DFT results

compound, space group, case, method, remark, result
dissociation of gaseous Fe(CO)(NO) into Fe(CO) and NO, -, -, r2SCAN-D4//ωB97X-D3(BJ), not checked against measurements; the double hybrid and the other functionals disagree; a ground state's spin is unsure, "bond strength (BDE, 0 K) 2.80 eV"
β-Si3N4(0001) with 6.0 NH2/nm² and 6.0 NH/nm², -, "band of the antisymmetric N-H stretch of weakly hydrogen-bonded NH2 bonded to Si (7 modes per cell) at the reacting site before the step N-H* + MoCl5 → N-MoCl4* + HCl, 1.5 nm² cell", DFT (PBEsol), such values missed their lab check in r2SCAN+rVV10, intensity-weighted centroid of the harmonic frequencies 3509 cm⁻¹
4H-carborundum, -, "Si–vacancy defect pair (Si_C–V_C), 4H polytype, charge 0, C1 symmetry, local vibrational mode: the 2nd highest of 2, in a phonon gap", r2SCAN meta-GGA, -, kinetic energy distribution (KED) fraction for the Si atom in the defect 0.44; mode KE fraction on Si at 2.17 Å from the defect Si (maximum over 2 such atoms) 0.20; fraction of the mode's kinetic energy on one Si atom 2.21 Å from the defect Si atom 0.14; mode localisation by kinetic energy fraction on the more weakly participating of 2 Si neighbours 2.17 Å from the defect's Si 0.09; angle between the c axis and the displacement of the defect Si atom 68 °
low-density a-InGaZnO4 (ρ = 5.24 g/cm³), -, "O atom (of a hydroxyl; neighbours In at 2.20 Å (which has 6 O), In at 2.22 Å (6 O), In at 2.22 Å (6 O); H at 0.982 Å; 0.98 Å from the defect) at interstitial H (charge +1; as a hydroxyl; nearest metals Zn at 2.4 Å, Zn at 2.4 Å, In at 2.7 Å, In at 2.7 Å and In at 2.7 Å)", LAK on r2SCAN geometries, such values missed their lab check; a learned potential made the glass, C_Q (e²qQ/h) of ¹⁷O -6.04 MHz; asymmetry ηQ of the quadrupole coupling tensor 0.36
splitting of Co(CH2CHCH2)(CO)2* into Co(CH2CHCH2)(CO)* and CO* on the CoSi2(111) surface with silicon as the outermost layer, -, -, r2SCAN+rVV10//rev-vdW-DF2, "the same calculation in rev-vdW-DF2 missed its lab check; no saddle, as the path falls straight to the products", energy barrier of the proposed pathway from the adsorbed reactant 0.27 eV
a-In–Ga–Zn–O with cation ratio In:Ga:Zn = 5:1:6, -, "Ga atom (with a share of the trapped electrons; neighbours O at 1.92, 1.93 and 1.94 Å; nearest metal Zn at 2.46 Å; 1.74 Å from the defect) at an O vacancy (charge 0; the missing O was bonded to 1 In, 1 Ga and 1 Zn; nearest metals Zn at 1.5 Å, Ga at 1.7 Å, In at 2.7 Å, Zn at 3.2 Å and Zn at 3.4 Å)", r2SCAN meta-GGA, a learned potential made the glass; it may ionize in a larger cell, ns(defect) − ns(no defect) within the same atom's sphere 0.12
"Si0.5Ge0.5(100), with OH on each dimer's Si and H on its Ge, on alternate sides of the row, after replacing 3.3 OH per nm² by F", -, 1.23 nm² cell, HSE06//r2SCAN+rVV10, one random arrangement of the alloy; r2SCAN+rVV10 missed its lab check on level shifts, "vacuum level shift relative to the unmodified surface, referenced to the electrostatic potential deep in the slab 1.03 eV"
Ta, Im-3m, slip by 1/2[11-1] on (112), r2SCAN meta-GGA, not checked against measurements, "γus (normal relaxation only) 894 mJ/m²; normalized displacement at the GSFE curve maximum, with atoms relaxed only normal to the fault plane 0.47; peak restoring shear stress from the GSFE curve, normal-only relaxation 12.05 GPa"
AlH(CH3)I on the Al-terminated (001) surface of θ-phase CuAl2, -, -, rev-vdW-DF2, -, intra-adsorbate Al–I bond length 2.66 Å
"NH2/NH3-terminated AlN(0001), with NH2 on 3/4 and NH3 on 1/4 of the topmost Al atoms", -, "reaction N-H* + Hf(OtBu)4 → N-Hf(OtBu)3* + tBuOH (Hf(OtBu)4 = tetrakis(tert-butoxo)hafnium), 1.00 nm² cell", ωB97M-V//r2SCAN+rVV10, r2SCAN+rVV10 missed its lab check on barriers; crowded by its periodic images; the polar slab has an unscreened field, activation barrier relative to the adsorbed state 1.02 eV; TS energy relative to separated reactants -0.24 eV
hydrolytic Si–N scission mediated by aqueous H3PO4 in a Si(NH2)3-NHSiF3 cluster representing silicon nitride, -, "3 further explicit waters, etchant at 1 mol/L, associative path", PBE0-D3(BJ)/SMD//B3LYP-D4, "this method missed its lab check; in ωB97M-V/SMD it lies below a neighboring minimum, so is no barrier from that side", "ΔG(separated reactants → TS2) at 25 °C (H transfer) -18.2 kJ/mol; free energy at 25 °C of the third activated complex (2 hydrogen transfers) with the separated reactants taken as zero -19.2 kJ/mol; relative Gibbs energy of TS4 (hydrogen transfer, 25 °C, separated reactants taken as zero) -10.3 kJ/mol; Gibbs free energy of TS5 (H transfer) relative to the separated reactants at 25 °C -10.7 kJ/mol"
amorphous indium gallium oxide with an atomic In:Ga ratio of 1:1, -, "O atom (of a hydroxyl; neighbours In at 2.17 Å (which has 5 O), In at 2.34 Å (6 O), In at 2.59 Å (7 O); H at 0.980 Å; 0.98 Å from the defect) at interstitial H (charge +1; as a hydroxyl; nearest metals In at 2.7 Å, In at 2.7 Å, In at 2.9 Å, Ga at 2.9 Å and In at 3.0 Å), 1 eV broadening, energy scale calibrated to ZnO's measured peak", LAK with a full core hole on r2SCAN geometries, such values missed their lab check; a learned potential made the glass, "E_onset (O K-edge, σ = 0.25 Mb) 533.22 eV; intensity-weighted mean energy of the O K-edge absorption (528–548 eV) 539.15 eV; photon energy of the 1st of 2 absorption maxima at the oxygen K edge 537.2 eV; E_peak (O K-edge XAS, 2nd of 2 peaks) 539.4 eV"
bare W(110) surface, -, "reaction HfI4 → HfI3* + I* at a full inhibitor layer of butanal (bound by butanal → C4H7O* + ½ H2; 4.0 per nm²), 1.48 nm² cell", rev-vdW-DF2//r2SCAN+rVV10, "not checked against measurements; from a constrained structure, not a true saddle; the inhibitors move aside, over an unknown barrier", "TS energy relative to separated reactants 1.64 eV; activation barrier relative to the adsorbed state 1.98 eV; ΔETS, inhibited minus uninhibited surface, each at its best site 6.34 eV"
H interstitial at Si3N4/polar Al0.25Ga0.75N interfaces, -, "1.2 Å into the Al0.25Ga0.75N from interface 1, the metal face, (0001), of Al0.25Ga0.75N against Si3N4, bonded to 1 N at charge +1, bonded to 2 Al + 1 Ga at charge -1", HSE06 hybrid DFT, "one site in one model; the H stays a proton, with its electrons on the stack's own atoms; its depth differs with its charge; this method missed its lab check", "effective electron correlation energy, U_eff, of the defect in charge state 0 -1.33 eV"
an extra Ge atom in hydrogenated amorphous silicon carbonitride (SiCN:H) with 39% H, -, "charge 0, mean over cells' lowest sites", DD-PBE0 on r2SCAN geometries, not checked against measurements; the glass is a bond-switching model, solution energy (atomic Ge reference) -2.46 eV
polar orthorhombic (Pca21) ZrO2 with Y on 6.25% of the cation sites and Ta on 6.25% of the cation sites, -, "(001) film at 0% biaxial strain, one quasi-random Zr28Y2Ta2O64 cell", DFT-LDA, not checked against measurements, lattice constant a 5.216 Å; lattice constant b 5.024 Å; unit-cell dimension along the c axis 5.039 Å
"Ge-substituted AlN in the rocksalt structure (cation-site occupancy: 12.5% Ge, 4.17% compensating vacancies)", -, "stress-free, one quasi-random Al40Ge6N48 cell", DFT-LDA, the same calculation in r2SCAN+rVV10 missed its lab check, energy referenced to the wurtzite polymorph 233.6 meV per formula unit
gas-phase dissociative ionization e⁻ + TiF4(PMe3) → TiF3(PMe3) + F⁺ + 2 e⁻, -, -, r2SCAN-D4//ωB97X-D3(BJ), not checked against measurements, thermochemical onset at 0 K 23.23 eV
"non-crystalline RuO2 skin on Ru(0001) carrying 3.8 OH groups per nm² (native oxide of ruthenium, modelled)", -, "reaction O-H* + RuO4 → O-RuO3(OH)*, 1.57 nm² cell, gas at 10 Pa", transition-state theory on r2SCAN+rVV10, this method missed its lab check on sticking probabilities; a structure isn't fully relaxed; includes a rearrangement of the surface; its electronic state is in doubt; one patch of a glass that a learned potential made, "kB T² d ln k/dT for the reaction from the adsorbed state at 250 °C 0.61 eV; log10 A (s⁻¹), reaction from the adsorbed state, 250 °C 13.1; decadic logarithm of the rate coefficient in s⁻¹ for reaction out of the adsorbed state at 250 °C 7.2; log10 of the site-normalised forward rate (s⁻¹) at 250 °C, reverse step neglected 4.3"
bond scission of adsorbed N2O that gives NO* and N* on copper (111), -, -, rev-vdW-DF2, -, "N···N distance in the TS, breaking bond 2.27 Å; TS imaginary mode frequency with a frozen slab (absolute value) 49 cm⁻¹; net QTAIM charge on the adsorbate in the transition state -1.00 e; ZPE correction to the forward barrier -0.07 eV"
"interfacial Si vacancy (V_Si) at SiO2/Si(001), model 3", -, "4.8 Å into the Si from interface 2, at a site bonded to 4 Si", TASK, one site in one model; one charge is only metastable; a nearby site is lower; a lower state of another sort isn't counted; not converged with the cell's size; the same calculation in HSE06 missed its lab check, Fermi energy relative to the Si VBM at which charge states +2 and +1 are equally stable -0.38 eV; Fermi energy relative to the Si VBM at which charge states +1 and 0 are equally stable -0.16 eV
F in place of O in the a-HfO2 stack between Ti3AlC(001) electrodes, -, "1.8 Å from the electrode's outer plane at interface 1, at a site bonded to 1 Al + 2 Hf, 7.2×10¹³ per cm²", LAK, one site in one model; includes a wider rearrangement of the stack; only its sign was checked against measurements, ΔSBH for electrons (positive = increase in effective work function) -0.06 eV
gaseous CuO2, -, name: copper dioxide, ωB97M-V//ωB97X-D3(BJ), a ground state's spin is unsure, proportion of O 2p character in the vertically ionised molecular orbital 96 %; root-mean-square orbital radius r_rms of the electron removed by vertical ionization 1.9 Å
fluorine adatom on germanium (110) whose top-layer atoms each carry one hydrogen atom, -, coverage 0.74 per nm², r2SCAN+rVV10, "at best metastable, as a reacted form is lower in r2SCAN+rVV10; a bond of the surface opens", E_def(surface) 1.75 eV; interaction energy between the deformed adsorbate and the deformed surface -4.58 eV; adsorption energy contribution from nonlocal vdW correlation -0.01 eV; change in zero-point vibrational energy on adsorption 0.05 eV; highest harmonic vibrational frequency of the adsorbate 631 cm⁻¹
"aqueous conversion of [Ga(C2O4)(OH)(H2O)3] (octahedral, singlet, ligand bound by 2 carboxyl O) to [Ga(C2O4)(OH)(H2O)2] (trigonal bipyramidal, singlet, ligand bound by 2 carboxyl O)", -, "balanced by liquid water; ligand, in any protonation state: oxalate", ωB97M-V/SMD//B3LYP-D4 with no outer waters, not checked against measurements, standard free energy change ΔG° at 25 °C 11.8 kJ/mol
bare Mo(110) surface, -, "reaction NH3 → NH2* + H*, 1.12 nm² cell, gas at 10 Pa", transition-state theory on optB88-vdW//r2SCAN+rVV10, r2SCAN+rVV10 missed its lab check on sticking probabilities; assumes that the H is carried off, "base-10 logarithm of the per-site net rate in s⁻¹ at 150 °C, assuming no competing reactions 4.1; base-10 logarithm of the per-site net rate in s⁻¹ at 250 °C, assuming no competing reactions 4.4; base-10 logarithm of the per-site net rate in s⁻¹ at 350 °C, assuming no competing reactions 4.1; base-10 logarithm of the per-site net rate in s⁻¹ at 450 °C, assuming no competing reactions 3.8"
aqueous reaction of HF2⁻ and NH4⁺ with Si(NH2)3-NH2 (a model cluster for Si3N4) that breaks the Si–N bond, -, "3 further explicit waters, etchant at 1 mol/L, its parts already together, associative path", r2SCAN-D4/SMD//B3LYP-D4, this method missed its lab check, G(product complex) − G(separated reactants) at 25 °C -94.7 kJ/mol
ordered In0.75Al0.25As, P-43m, "Ni atom occupying an Al lattice site, an ordered alloy", r2SCAN+rVV10 with HSE06 band edges, such peaks were too low in GaN; this method missed its lab check on levels, emission maximum assuming radiative hole capture by a center of charge -1 0.44 eV
Ru(0001) with O preadsorbed in 25% of the hcp hollows (2×2) after an uptake of 15.9 × 10¹⁴ F atoms/cm², -, "reaction F(g) → F(surface), 1.01 nm² cell", r2SCAN+rVV10, "this method missed its lab check; a rebuilt layer, which a real surface needn't reach", "cumulative average reaction energy up to this coverage, starting from zero -3.48 eV"
ZnS, F-43m, "intrinsic stacking fault on (111), under 2% compressive biaxial strain in the plane", PBEsol on r2SCAN geometries, not checked against measurements, planar fault energy 6.5 mJ/m²
formation of neutral [CoF2(OH)(H2O)3] and H⁺ from the [CoF2(H2O)4]⁺ cation in water, -, -, ωB97M-V/C-PCM//B3LYP-D4 with no outer waters and a literature proton hydration energy, "the same calculation in ωB97M-V/SMD missed its lab check; a closed shell was kept, though an open one is lower", "dissociation constant (pKa, 25 °C) -0.8"
interstitial C at the coincidence interface of C54 TiSi2(001) with Ta-terminated WC-type TaN(0001), -, "one solute atom per 1.38 nm², matched at 7:19 surface cells, rotated by 4.2°, TaN strained by -1.2% and -1.8%, with a the shortest axis and c the longest", DFT (PBEsol), "not checked against measurements; an idealized interface, with no sites tried inside the TaN", most negative segregation energy from an interstitial site in bulk TiSi2 (negative if segregation is favoured) -2.15 eV